Simulation summary

Compound; Symmetry; Case; Method; Remark; Result
a-SiO2 (4.1 OH/nm²); -; "RuO4 adsorbed on a full inhibitor layer of methanesulfonic acid (bound by MeSO3H + OH* → CH3SO3* + H2O; 3.4 per nm²), less one molecule per cell,, 1.45 nm² supercell"; optB88-vdW//r2SCAN+rVV10; "not checked against measurements; one patch of a glass that a learned potential made; the slab has a lower form"; adsorption energy for molecular (undissociated) adsorption, negative if favorable -0.67 eV
amorphous WO3 with 4.1 × 10¹⁴ OH/cm² (model of W native oxide); -; RuO4 adsorbed, in-plane cell area 1.46 nm², pressure of the gas 10 Pa; transition-state theory on rev-vdW-DF2//r2SCAN+rVV10; "not checked against measurements; one patch of a glass that a learned potential made"; base-10 logarithm of the equilibrium fractional coverage of the intact adsorbate at 250 °C, without reactions -7.8
fluorinated wurtzite ZnO (10-10) surface with an F coverage of 11.9 nm⁻²; -; "ligand transfer F* + AlCl(CH3)2 → Cl* + AlF(CH3)2, which hands Cl to a top Zn atom (originally bonded to 4 F and 1 O; already with 1 Cl in place of as many F), 1.34 nm² surface cell"; r2SCAN+rVV10; the surface is metastable, as it has a lower form; "ZPVE correction to the activation barrier from the adsorbed state -0.02 eV; zero-point energy correction to the transition-state energy, relative to the separated reactants 0.04 eV; change in zero-point energy on adsorption, before reaction 0.05 eV; ZPE(separated products) − ZPE(separated reactants) 0.00 eV"
the gas-phase dissociation Hdmap⁺ → dmap⁺ (rearranged) + H; -; parent molecule: 1-dimethylamino-2-propanol, dmap: 1-dimethylamino-2-propoxyl radical; ωB97M-V//ωB97X-D3(BJ); not checked against measurements; reaction energy for dissociation at 0 K 1.67 eV
atomic H adsorbed on Ir(211) precovered with 5.5 H per nm²; -; 1.82 nm² cell; RPBE//rev-vdW-DF2; "the same calculation in rev-vdW-DF2 missed its lab check on clean surfaces; the clean surface's cell may differ in width"; coverage-induced change in adsorption energy from the clean surface (positive if weaker) 0.36 eV
clean (0001) surface of ruthenium; -; "surface Ru atom (bonded to 9 Ru, and to Cl of the adsorbate; level with the adsorbate-free surface's top heavy atom; one of 7 alike) beside the adsorbed product of the step MoOCl4 → MoOCl3* + Cl*, θ = 0.99 nm⁻²"; RPBE ΔSCF on r2SCAN+rVV10 geometries; "its lab check passed, but had no case like this; the product may have lower forms"; "BE(Ru 3d5/2) relative to the Fermi edge with single-line experimental calibration 279.71 eV; Ru 3d5/2 CLS relative to the substrate component -0.29 eV"
amorphous InGaZnO4 with a low mass density of 5.53 g cm⁻³; -; "Zn atom (bonded to 4 O; 2.44 Å from the defect) at an O vacancy holding one H (charge +1; as H on metal; the missing O was bonded to 1 Ga and 2 Zn; nearest metals Ga at 1.7 Å, Zn at 1.8 Å, Zn at 2.4 Å, Zn at 3.3 Å and Zn at 3.4 Å)"; r2SCAN; "such values missed their lab check; a learned potential made the glass"; "zinc-67 quadrupolar coupling C_Q 27.4 MHz; EFG asymmetry parameter η 0.41"
gaseous TiCpBr⁻; -; quartet, anion of: bromo(cyclopentadienyl)titanium; ωB97X-D3(BJ); a ground state's spin is unsure; "Ti–C distance (center to ligand) 2.347 Å; Ti–Br distance 2.531 Å; Br–Ti–Cp(centroid) angle 180 deg"
gaseous V(OH)3; -; name: trihydroxovanadium; ωB97M-V without VV10//ωB97X-D3(BJ); not checked against measurements; isotropic static electronic polarizability 7.06 Å^3
water-induced Si–O bond rupture in a low-κ organosilicate modeled as a Si(CH3)2F-OSiH3 cluster in aqueous solution; -; microsolvated by 3 additional waters, in pure water, associative channel; r2SCAN-D4/SMD//B3LYP-D4; "this method missed its lab check; the change with temperature is unreliable; a lower path may exist"; "common logarithm of the transition-state theory (TST) rate per bond per second in pure water at 80 °C -2.6; common logarithm of the transition-state theory (TST) rate per bond per second in pure water at 160 °C -1.5"
one He atom on free-standing monolayer 1H-MoS2 with two neighbouring S vacancies in the upper face; -; -; transition-state theory on RPBE-D3(0) on r2SCAN+rVV10 geometries; "not checked against measurements; rough, by a factor of ten or more; no tunnelling"; "base-10 logarithm of the membrane-crossing rate per opening in s⁻¹ from the gas phase at 1 bar and 25 °C -82.8; base-10 logarithm of the membrane-crossing rate per opening in s⁻¹ from the gas phase at 1 bar and 400 °C -33.0"
adsorption system of ZrCl4 on hydroxylated HfO2(-111) (monoclinic phase), 2.3 terminal and 2.3 bridging OH nm^-2; -; coverage 0.76 per nm², reacted: split into ZrCl3 (on Hf and O) and Cl (on Hf), 1 Zr-Cl bond opened; ωB97M-V//r2SCAN+rVV10; "not checked against measurements; other products may be lower"; reaction energy for chemisorption from the gas, with reaction at the surface (negative = exothermic) -3.29 eV
anatase TiO2 with 2 Ga for Ti and 1 W for Ti in 8 formula units; -; lowest arrangement found, stress-free, space group Cm, the ideal anatase cell's axes a ≤ b; LDA; "not checked against measurements; includes local shifts around the defects"; "average Ti polar off-centering along a 0.000 Å; average Ti polar off-centering along b 0.009 Å; mean Ti polar displacement ⟨uc⟩ 0.025 Å; P_ion (formal charges) 2.2 μC/cm2"
sinoite (disilicon dinitride oxide); -; O_N-V_N associate, charge -1, spin 1/2, about C1 symmetry, nucleus: Si with 1 O at 1.63 Å and 3 N at 1.71 to 1.73 Å, 5.26 Å from the atom with the most spin; DD-PBE0 on HSE06 geometries; -; local spin population from Voronoi analysis 0.013 electrons
coincidence interface of Ir(111) with N-terminated WC-type TaN(0001); -; 16:13 surface unit cells, twist angle 13.9°, in-plane strain in TaN of 2.7% and 2.7%; r2SCAN; "this method missed its lab check; an idealized interface; the parted face is only metastable"; ideal work of separation, with no transfer of interfacial atoms between the faces 2.95 J/m^2
gas-phase reaction Fe(CO)4(py) → Fe(CO)4 + pyridine; -; py: pyridine; a collision-limit estimate on ωB97M(2)//PBE0-D3(BJ); "not checked against measurements; far from the other functionals; a ground state's spin is unsure"; "common logarithm of an upper bound on the high-pressure-limit rate constant in s⁻¹ at 200 °C -2.3; common logarithm of an upper bound on the high-pressure-limit rate constant in s⁻¹ at 300 °C 1.6; common logarithm of an upper bound on the high-pressure-limit rate constant in s⁻¹ at 400 °C 4.3"
germanium (Ge); -; As_Ge-As_Ge associate, at the experimental lattice parameters, charge state 0; r2SCAN; "such values missed their lab check; one k-point can split like atoms by about 0.3 eV"; "average change in germanium 2p binding energy from its perfect-crystal value for 3 atoms 2.7 Å from the defect center (initial-state approximation) 0.05 eV; average change in germanium 2p binding energy from its perfect-crystal value for 3 atoms 3.7 Å from the defect center (initial-state approximation) 0.17 eV; average change in germanium 2p binding energy from its perfect-crystal value for 3 atoms 4.4 Å from the defect center (initial-state approximation) -0.11 eV; average change in germanium 2p binding energy from its perfect-crystal value for 2 atoms 4.5 Å from the defect center (initial-state approximation) 0.04 eV; average change in germanium 2p binding energy from its perfect-crystal value for 3 atoms 5.0 Å from the defect center (initial-state approximation) -0.01 eV"
regular Si-Si bond near the SiO2/Si0.75Ge0.25(001) interface with Si0.75Ge0.25 strained to Si; -; distance into Si0.75Ge0.25 from interface 1: 1.6 Å, first coordination shell of 1 O and 3 Si; HSE06; "one site in one model; one charge is only metastable; this method missed its lab check"; "(+2/+1) charge transition level above the VBM of Si0.75Ge0.25 -0.30 eV; trap depth below the Si0.75Ge0.25 conduction band edge, +2/+1 transition 1.21 eV; E(+2/+1) − EV, with EV of amorphous SiO2 3.44 eV; depth of the (+2/+1) defect level below the conduction band edge of amorphous SiO2 4.03 eV; (+2/0) charge transition level above the VBM of Si0.75Ge0.25 -0.71 eV; trap depth below the Si0.75Ge0.25 conduction band edge, +2/0 transition 1.62 eV"
adsorbate-free Cu(111); -; reaction H2 → H* + H* (dissociative adsorption), 0.88 nm² surface cell; r2SCAN+rVV10; -; Bader charge of the reacting Cu atom at the transition state 0.06 e
GaAs(110) with one OH adsorbed at each top-layer Ga site and one H at each top-layer As site; -; "Cl atom (in ClMoO2; bonded to Mo) of the adsorbed product of the step O-H* + MoO2Cl2 → O-MoO2Cl* + HCl, θ = 0.74 nm⁻²"; r2SCAN ΔSCF on r2SCAN+rVV10 geometries; "not checked against measurements; the surface is metastable, as it has a lower form; the product may have lower forms"; initial-state part of BE(Cl 2p3/2) − BE(2p3/2 of Mo-bonded Cl in MoO2Cl2 gas) -0.77 eV
2H-tungsten(IV) selenide; -; Zn_W; DD-RSH-CAM; -; lowest stable charge state -2 e
TaN(100) slab (cubic polymorph), initially bare, with Cl surface coverage of 10.4 atoms per square nanometre; -; 0.77 nm² surface cell; r2SCAN+rVV10; "a rebuilt layer, which a real surface needn't reach; r2SCAN+rVV10's magnetism here may be an artefact; the slab may be too thin; the starting surface has a lower form"; "vacuum level relative to the Fermi level 5.20 eV; change in work function from the unmodified surface 2.07 eV"
gaseous TeOCl⁻; -; singlet, anion of: chlorooxotellurium; ωB97X-D3(BJ); a ground state's spin is unsure; ZPE correction 0.077 eV
hexagonal ReB2; P63/mmc; -; r2SCAN + spin-orbit coupling + Boltzmann transport; the same calculation in r2SCAN missed its lab check; "electron mean free path λ along a at 295 K, from the ρλ product and the phonon-limited resistivity 13.7 nm; c-axis electron mean free path at 295 K, ρλ/ρph 21.9 nm; a-axis electron mean free path at 295 K (current-weighted average) 14.6 nm; current-weighted average electronic mean free path in the c direction at 295 K 24.3 nm"
product complex of the gas-phase reaction CoCp2 + Si(OH)(NH2)3 → Co(OSi(NH2)3)Cp + CpH; -; "doublet; second reactant: a molecular model of a silanol on nitride; surface modeled: silicon nitride"; PBE0-D3(BJ)//ωB97X-D3(BJ); not checked against measurements; H(298 K) − ΣH(free reactants, 298 K) 31.5 kJ mol⁻¹
reaction Cu(hfac)2* → Cu(hfac)* + hfac* on Al-terminated θ-CuAl2(001) precovered with 2.7 C2H5 per nm²; -; 1.83 nm² cell, hfac: hexafluoroacetylacetonate; r2SCAN+rVV10//rev-vdW-DF2; "the same calculation in rev-vdW-DF2 missed its lab check on clean surfaces' barriers; the surface itself rearranges; it may split as it lands; DFT didn't follow the whole path"; barrier height from the adsorbed reactant to the transition state 0.47 eV
aqueous conversion of [CoF4(OH)(H2O)]²⁻ (octahedral, singlet) to [CoF4(OH)]²⁻ (trigonal bipyramidal, quintet); -; mass-balanced with liquid-phase water; LC-ωPBE-D3(BJ)/SMD//B3LYP-D4 with no outer waters; not checked against measurements; standard Gibbs energy change (ΔG°, 25 °C) -39.5 kJ mol⁻¹
tetragonal (P42/nmc) ZrO2 with Zn on 3.12% of the cation sites and compensating vacancies on 1.56% of the O sites; -; stress-free, one quasi-random Zr31ZnO63 cell; LDA; not checked against measurements; "shortest pseudocubic lattice parameter 5.033 Å; intermediate pseudo-cubic cell parameter 5.033 Å; length of the longest pseudocubic cell edge 5.103 Å"
free pair of neutral chromium and palladium atoms; -; zero of energy at infinitely separated atoms, lowest electronic state obtained; scalar-relativistic r2SCAN; not checked against measurements; "interatomic potential at 0.6 Å 1000.6 eV; interatomic potential at 0.7 Å 548.6 eV; interatomic potential at 0.8 Å 313.9 eV; interatomic potential at 0.9 Å 187.1 eV; interatomic potential at 1 Å 114.5 eV; interatomic potential at 1.1 Å 70.74 eV"
the gas-phase dissociation OsBr4⁺ → OsBr3⁺ + Br; -; -; ωB97M-V//ωB97X-D3(BJ); not checked against measurements; reaction energy for dissociation at 0 K 2.09 eV
CoCp(CO)2 adsorbed on bare Co(0001); -; coverage 1.19 per nm², intact; rev-vdW-DF2; -; shortest Co–Co adsorbate–surface bond 2.47 Å
wurtzite-type GaN with lanthanum substituted on 33.3% of the cation sites; -; (0001) film, in-plane biaxial strain +3%, a single quasi-random Ga32La16N48 configuration; r2SCAN+rVV10; not checked against measurements; square of the thickness-mode electromechanical coupling factor kt 3.6 %